adsorbate-free m-HfO2(-111), etch step Cl2(g) → Cl (on 1 Hf and 1 O) + Cl (on 1 Hf) (Cl2 breaking its Cl-Cl bond), 1.31 nm^2 surface supercell; r²SCAN+rVV10 (remark: not checked against measurements; a higher saddle may lie on the way; the saddle covers only a later part of the step; the saddle covers only part of the step); reverse reaction barrier 0.43 eV
H-Si(100) surface (2×1, 1 H on each dimer atom), etch step (*Si)SiBr3 + HBr(g) → *SiH + SiBr4(g) (HBr breaking the last Si-Si back bond; once the site has reacted with 2 HBr), supercell cross-section 1.18 nm²; rev-vdW-DF2//r²SCAN+rVV10 (remark: r2SCAN+rVV10 missed its lab check on barriers; a lower path may exist; may include the relief of strain in an etched pit); ΔE‡_rev (adsorbed products → TS) 2.60 eV
β-Si3N4(0001) with 6.0 NH2 and 6.0 NH per nm², reaction N-H* + N-Si(SiCl3)Cl2* → (N)2Si(SiCl3)Cl* + HCl (later ligand exchange; following N-H* + Si2Cl6 → N-Si(SiCl3)Cl2* + HCl; the grafted Si is bonded to one NH of the surface; SiCl3 = trichlorosilyl), 1.50 nm² cell; ωB97M-V//r²SCAN+rVV10 with a CCSD(T) cluster correction (remark: r2SCAN+rVV10 missed its lab check on barriers; may be largely strain; other bonds change too; the saddle may be that of another motion); ΔE‡_rev (adsorbed products) 0.72 eV; overall barrier height, largest energy difference between any state and a later, higher one, counting desorption 1.75 eV
vacant O site near the interface of the HfO2/SiO2 stack on the (001) face of Si, 2.6 Å into the amorphous SiO2 from interface 1, the upper (001) face of Si against SiO2, total charge 0, reaction: among the atoms of Si-Si + HF, a step that breaks F-H and forms Hf-O, O-Hf, Si-H and Si-F; DFT-HSE06 (remark: one path at one site in one model; a more direct path may be much lower; not checked against measurements); Ea,rev 4.56 eV
a-Al2O3/a-In3GaZn2O8 interface with a nearby oxygen vacancy, 1.4 Å into the amorphous Al2O3 from interface 2, total charge 0, reaction: the O vacancy + H2 → 2 H on its cations; DFT-r2SCAN (remark: one path at one site in one model; not checked against measurements); Ea,rev 2.29 eV
amorphous SiO2 with 4.1 F per nm², etch step (*O)2SiF2 + F(g) → (*O)SiF3 + *O• (F• breaking the Si-O back bond, from the Si side), at a site where one Si atom starts bonded to F at 1.56, F at 1.58, O at 1.60, O at 1.61 Å, 1.45 nm² cell; HSE06-D3(BJ)//r²SCAN+rVV10 (remark: this method missed its lab check on barriers; one patch of a glass that a learned potential made; one site of one small amorphous model; semilocal DFT tends to lower or remove radicals' barriers; the saddle covers only a later part of the step; the saddle covers only part of the step; the surface is metastable, as it has a lower form); reverse reaction barrier 0.60 eV
a-HfO2/a-InGa3Zn2O8 interface with a nearby oxygen vacancy, 2.0 Å into the amorphous HfO2 from interface 1, total charge +1, reaction: H in the O vacancy → the vacancy + H on a nearby anion; HISS (remark: one path at one site in one model; may include a change elsewhere in the stack; the products have a lower arrangement; not checked against measurements); Ea,rev 0.31 eV; reaction energy, ΔE 1.41 eV
a Si dangling bond (backed by three C) near the interface of SiO2 on the polar faces of 4H-SiC, 0.8 Å into the 4H-SiC from interface 1, the Si face, (0001), of 4H-SiC against SiO2, total charge 0, reaction: Si• + NH3 → Si-NH2 + H; HISS (remark: one path at one site in one model; an end point may not be fully relaxed; more than one step, with one saddle converged; not checked against measurements); Ea,rev 0.46 eV
Si4O5N2 on Si(001), Si dangling bond (backed by three Si, a model of the Pb1 centre) near the interface, 1.0 Å into the Si from interface 2, total charge 0, reaction: Si• + H2O → Si-OH + H; r²SCAN+rVV10 (remark: one path at one site in one model; the bonds that change differ from those named; the released atom ends up bonded, not free; not checked against measurements); Ea,rev 0.50 eV
adsorbate-free anatase TiO2(001), etch step CH3F(g) → CH3 (on 1 O) + F (on 1 Ti) (CH3F breaking its C-F bond), 1.28 nm^2 surface supercell; HSE06-D3(BJ)//r²SCAN+rVV10 (remark: not checked against measurements; a higher saddle may lie on the way; the saddle covers only a later part of the step; the saddle covers only part of the step); reverse reaction barrier 3.29 eV
amorphous Ta2O5 with 4.7 OH per nm², etch step *Ta + *OH + HF(g) → *Ta-F + H2O(g) (HF turning OH into H2O), at a site with one Ta that starts bonded to O at 1.88, O at 1.93, O at 1.98, O at 2.01, O at 2.02 and O at 2.14 Å, 1.27 nm² cell; RPBE//r²SCAN+rVV10 (remark: not checked against measurements; a higher saddle may lie on the way; one patch of a glass that a learned potential made; the saddle covers only a later part of the step; the saddle covers only part of the step; the surface is metastable, as it has a lower form); ΔE‡_rev (adsorbed products → TS) 0.24 eV
a regular Ga-O bond near the interface of amorphous Al2O3 on amorphous InGaZn4O7, 0.3 Å into the amorphous InGaZn4O7 from interface 1, total charge 0, reaction: Ga-O + H2 → Ga-H + H-O; HISS (remark: one path at one site in one model; an end point may not be fully relaxed; the products have a lower arrangement; not checked against measurements); Ea,rev 0.40 eV; reaction energy, ΔE 0.74 eV